Simulation summary

Calculations on Hf4Mn3Ir (Pmmm, #47) with HISS yield a volume of 16.2 Å^3/atom.
With DFT-r2SCAN, we obtain for Hf4InSn (P4/mcc) a volume of 22.2 Å^3/atom.
Calculations on Al3In3Ga2P2As6 (Cm, #8) with DFT-r2SCAN yield a volume of 24.2 Å^3/atom.
Calculations on V2Se3 (Cm) with DFT-PBEsol yield a volume of 17.8 Å^3/atom.
Calculations on K4Ag3AuC8 (Fmmm) with DFT-HSE06 yield a volume of 26.2 Å^3/atom.
Calculations on RuPt5Ag4Cu4 (P1, #1) with DFT-r2SCAN yield a volume of 14.7 Å^3/atom.
With DFT-r2SCAN, we obtain for CdZnO2 (Pna2_1, #33) a volume of 13.8 Å^3/atom.
With PET-OMat-S (machine-learned potential), we obtain for Y5CS5 (C2/m, #12) a volume of 22.1 Å^3/atom.
With DFT-r2SCAN, we obtain for SrCa5Ga4P8 (C2, #5) a volume of 22.8 Å^3/atom.
Calculations on HfZr3Ta4Nb4 (Cm, #8) with DFT-r2SCAN yield a volume of 19.4 Å^3/atom.
Calculations on GaAl2P3 (P31m) with DFT-PBEsol yield a volume of 20.4 Å^3/atom.
With PET-OMat-S (machine-learned potential), we obtain for Ti2Ru3Ni2Al3 (P4mm, #99) a volume of 13.5 Å^3/atom.